First-principles data

DFT-LDA gives Ga1 In1 Li2 Se4 [Pm] (remark: doubtful: it includes the strain energy of another functional's geometry) an energy of mixing from LiInSe2 and LiGaSe2 in the R3m structure of 0.553 meV/atom.